{"formula": "ordered AuInSe0.5S1.5", "sg": "C2, #5", "xc": "r2SCAN+rVV10", "electron mass (at 21° from the normal to the ab plane) [m_e]": 0.14, "electron mass (along b) [m_e]": 0.28, "electron mass (along [10−1]) [m_e]": 0.45}
{"formula": "ZnGa2Cl6", "sg": "C2/c, #15", "xc": "r2SCAN+rVV10", "field gradient Vzz (Zn) [×10²¹ V/m²]": -3.13, "field gradient's asymmetry (Zn)": 0.99, "quadrupole coupling size (Zn) [MHz]": 9.23, "highest NQR line (Zn) [MHz]": 2.45, "field gradient Vzz (Ga) [×10²¹ V/m²]": -12.6, "field gradient's asymmetry (Ga)": 0.55}
{"formula": "FePtCl6·6H2O", "sg": "P-1, #2", "xc": "r2SCAN+U+rVV10", "electrons per atom (filled shells, H 1s)": 0.4, "band centre from the valence band top (filled shells, H 1s) [eV]": -8.79, "electrons per atom (filled shells, Cl 3p)": 5.4, "band centre from the valence band top (filled shells, Cl 3p) [eV]": -3.48}
{"formula": "C12H12N2O2", "sg": "P21/c, #14", "xc": "r2SCAN+rVV10", "electron density of states mass [m_e]": 1.6, "effective density of conduction states at 300 K [per cm³]": 5.2e+19, "distance to the next conduction band [eV]": 0.14, "hole mass [m_e]": 21, "hole density of states mass [m_e]": 17, "effective density of valence states at 300 K [per cm³]": 1.7e+21}
{"formula": "MgCu4", "sg": "I4/m", "xc": "r2SCAN meta-GGA", "interband ε2 (3 eV)": 7.2, "interband ε2 (5 eV)": 5.3}
{"formula": "Sr2Zn3Ga4Ge", "sg": "P-4m2, #115", "xc": "r2SCAN meta-GGA", "electrons per atom (filled shells, Ge 4s)": 1.4, "band centre from the Fermi level (filled shells, Ge 4s) [eV]": -8.64, "electrons per atom (filled shells, Ge 4p)": 3.0, "band centre from the Fermi level (filled shells, Ge 4p) [eV]": -3.63}
{"formula": "PdN2O2", "sg": "R-3m, #166", "xc": "r2SCAN + SOC", "valence spin splitting [meV]": 0.00, "valence spin splitting coefficient α [eV Å]": 0.00, "conduction spin splitting [meV]": 0.00, "conduction spin splitting coefficient α [eV Å]": 0.00}
{"formula": "C20H14S2", "sg": "P21/c, #14", "xc": "r2SCAN+rVV10", "field gradient Vzz (S) [×10²¹ V/m²]": 18.0, "field gradient's asymmetry (S)": 0.96, "quadrupole coupling size (S) [MHz]": 30.2, "highest NQR line (S) [MHz]": 17.3}